DFT results

RPBE//rev-vdW-DF2 predicts that the step Ni(CH₂CHCH₂)₂* → Ni(CH₂CHCH₂)(CH₂CHCH)* + H* on H-precovered NiAl(110) (Al/Ni termination, 10.7 H nm⁻²) (slab cell with a surface area of 0.94 nm²) (remark: the layer rearranges into a higher form than its reference, and a lower one may exist) has an energy of the transition state relative to the gas-phase reactant of 2.25 eV and an energy of the transition state less that on the clean surface, both relative to the gas of 0.95 eV.
r²SCAN+rVV10//rev-vdW-DF2 predicts that the surface reaction Ir(acac)(CO)₂* → Ir(CH₃C(O)CC(CH₃)O)(CO)₂* + H* on the Ir(211) surface carrying 7.7 preadsorbed CO per square nanometre (1.82 nm² cell, acac: acetylacetonate) (remark: the same calculation in rev-vdW-DF2 missed its lab check on clean surfaces' barriers; the barrier may be far too high, as the path may not begin at the reactant's lowest pose) has an energy of the transition state relative to the gas-phase reactant of -1.98 eV and an energy of the transition state less that on the clean surface, both relative to the gas of 2.01 eV.
rev-vdW-DF2 predicts that the step SiH₂I₂* → SiH₂I* + I* on O-precovered CsCl-type RuSi(110) (Ru/Si termination, 12.3 O nm⁻²) (slab cell with a surface area of 0.97 nm²) (remark: this method missed its lab check on clean surfaces' barriers; the layer has a lower arrangement that the search missed; the surface itself rearranges; counts from the reactant's rearranged layer; the search may have missed a lower arrangement of the layer; may include a further rebuilding of the surface) has an energy of the transition state relative to the gas-phase reactant of 0.87 eV.
optB88-vdW//rev-vdW-DF2 gives the reaction RuOF4* → RuOF3* + F* on Ru(0001) precovered with 15.7 Zn per nm² (1.02 nm² cell) (remark: the same calculation in rev-vdW-DF2 missed its lab check on clean surfaces' barriers; the barrier may be far too high, as the path may not begin at the reactant's lowest pose) an energy of the transition state relative to the gas-phase reactant of -2.61 eV.
r²SCAN+rVV10//rev-vdW-DF2 predicts that the reaction Cu(P(CH3)3)(acac)* → Cu(CH3C(O)CHC(CH2)O)(P(CH3)3)* + H* on Al-terminated θ-CuAl2(001) precovered with 15.9 Al per nm² (1.83 nm² cell, acac: acetylacetonate) (remark: the same calculation in rev-vdW-DF2 missed its lab check on clean surfaces' barriers; the surface itself rearranges) has an energy of the transition state relative to the gas-phase reactant of -1.97 eV.
rev-vdW-DF2 gives MoO₂I₂(a) → MoO₂I(a) + I(a) on the Mo(110) surface with a preadsorbed aluminum density of 14.3 atoms/nm² (slab cell with a surface area of 1.12 nm²) (remark: this method missed its lab check on clean surfaces' barriers) an energy of the transition state relative to the gas-phase reactant of -3.75 eV and an energy of the transition state less that on the clean surface, both relative to the gas of 2.18 eV.
RPBE//rev-vdW-DF2 predicts that the reaction Al(Me-amd)(C2H5)2* → Al(Me-amd)(C2H5)* + C2H5* on Al/Ru-terminated RuAl(110) (Me-amd: N,N'-dimethylacetamidinate) has an energy of the transition state relative to the gas-phase reactant of 0.54 eV.
optB88-vdW//rev-vdW-DF2 predicts that the reaction Rh(C2H4)2(Cp)* → Rh(C2H4)(Cp)* + C2H4* on Rh(111) precovered with 12.7 H per nm² (slab cell with a surface area of 1.57 nm²) (remark: the same calculation in rev-vdW-DF2 missed its lab check on clean surfaces' barriers; any barrier to entering the layer is left out; only an estimate, as no saddle converged) has an energy of the transition state relative to the gas-phase reactant of 0.03 eV.
RPBE//rev-vdW-DF2 predicts that SiH₃N(CH₃)₂* dissociation into SiH₂N(CH₃)₂* and H* on Si-terminated Mo₃Si(110) with 8.9 preadsorbed Cl atoms per nm² (slab cell with a surface area of 1.35 nm²) (remark: the layer rearranges into a higher form than its reference, and a lower one may exist) has an energy of the transition state relative to the gas-phase reactant of 2.98 eV.
optB88-vdW//rev-vdW-DF2 gives the reaction Ti(N(CH3)2)3(Cp)* → Ti(cyclo[CCHCHCHCH])(N(CH3)2)3* + H* on Si/Ti-terminated C54-TiSi2(131) (axes a < b < c) (remark: the same calculation in rev-vdW-DF2 missed its lab check; the barrier may be too low, as DFT didn't follow the whole path) an energy of the transition state relative to the gas-phase reactant of -1.97 eV.
optB88-vdW//rev-vdW-DF2 gives the reaction SiH3N(CH3)2* → SiH2N(CH3)2* + H* on Si-terminated MnP-type RhSi(011) (axes b < a < c) precovered with 20.2 Rh per nm² (1.58 nm² cell) (remark: the same calculation in rev-vdW-DF2 missed its lab check on clean surfaces' barriers; the path may rise further; only an estimate, as no saddle converged; a reactant or product has no intact minimum) an energy of the transition state relative to the gas-phase reactant of -0.60 eV.
r²SCAN+rVV10//rev-vdW-DF2 gives the reaction ScCp3* → ScCp2* + (Cp)* on Al/Sc-terminated Al3Sc(111) precovered with 6.9 H per nm² (slab cell with a surface area of 2.03 nm²) (remark: the same calculation in rev-vdW-DF2 missed its lab check on clean surfaces' barriers; the surface itself rearranges; the search may have missed a lower arrangement of the layer; any barrier to entering the layer is left out; only an estimate, as no saddle converged) an energy of the transition state relative to the gas-phase reactant of -0.65 eV.
r²SCAN+rVV10//rev-vdW-DF2 predicts that the reaction MoH2Cp2* → MoHCp2* + H* on Si-terminated tetragonal MoSi2(112) precovered with 4.8 I per nm² (1.65 nm² cell) (remark: the same calculation in rev-vdW-DF2 missed its lab check on clean surfaces' barriers; the surface itself rearranges; the layer rearranges into a higher form than its reference, and a lower one may exist; any barrier to entering the layer is left out) has an energy of the transition state relative to the gas-phase reactant of -0.42 eV.
optB88-vdW//rev-vdW-DF2 predicts that the reaction Al(CH3)2Cl* → Al(CH3)Cl* + CH3* on Al-terminated γ-TiAl(110) precovered with 17.5 F per nm² (slab cell with a surface area of 1.37 nm²) (remark: the same calculation in rev-vdW-DF2 missed its lab check on clean surfaces' barriers; the layer has a lower arrangement that the search missed; the barrier may be too high, as the path starts above the reactants' lowest state; the surface itself rearranges; the search may have missed a lower arrangement of the layer; may include a further rebuilding of the surface; any barrier to entering the layer is left out; DFT didn't follow the whole path) has an energy of the transition state relative to the gas-phase reactant of -0.29 eV.
RPBE//rev-vdW-DF2 gives the reaction Ni(EtCp)2* → Ni(EtCp)* + (EtCp)* on Ni/Si-terminated NiSi(111) precovered with 3.9 I per nm² (slab cell with a surface area of 1.54 nm²) (remark: the barrier may be too high, as the path starts above the reactants' lowest state; any barrier to entering the layer is left out) an energy of the transition state relative to the gas-phase reactant of 2.23 eV.
rev-vdW-DF2 predicts that TaBr₅* dissociation into TaBr₄* and Br* on Si-terminated TaSi₂(101̄2) with 6.5 preadsorbed I atoms per nm² (slab cell with a surface area of 1.53 nm²) (remark: this method missed its lab check on clean surfaces' barriers; the surface itself rearranges; the layer rearranges into a higher form than its reference, and a lower one may exist; the search may have missed a lower arrangement of the layer; only an estimate, as no saddle converged) has an energy of the transition state relative to the gas-phase reactant of 0.97 eV.
r²SCAN+rVV10//rev-vdW-DF2 predicts that Co(CO)₃(NO)(ads) → Co(CO)₂(NO)(ads) + CO(ads) on mixed-terminated (Co/Si) CoSi₂(110) (remark: the same calculation in rev-vdW-DF2 missed its lab check; the barrier may be far too high, as the path may not begin at the reactant's lowest pose; it probably has a faster way to split; the saddle is mainly another motion than the bond's breaking) has an energy of the transition state relative to the gas-phase reactant of -2.24 eV.
r²SCAN+rVV10//rev-vdW-DF2 predicts that the reaction SiH2I2* → SiH2I* + I* on Co/Si-terminated CoSi(100) precovered with 8.5 Cl per nm² (1.17 nm² cell) (remark: the same calculation in rev-vdW-DF2 missed its lab check on clean surfaces' barriers; the saddle has no imaginary mode on a rigid slab; the surface itself rearranges; the layer rearranges into a higher form than its reference, and a lower one may exist; the barrier may be too low, as DFT didn't follow the whole path; the slab's lower magnetic state isn't used) has an energy of the transition state relative to the gas-phase reactant of 1.99 eV.
RPBE//rev-vdW-DF2 gives the reaction Ni(CO)4* → Ni(CO)3* + CO* on Ni-terminated δ-Ni2Si(100) (axes b < a < c) precovered with 2.9 N(CH3)2 per nm² (slab cell with a surface area of 1.05 nm²) (remark: the layer rearranges into a higher form than its reference, and a lower one may exist; the saddle is mainly another motion than the bond's breaking; the top lies below the separated reactants or products) an energy of the transition state relative to the gas-phase reactant of 0.16 eV.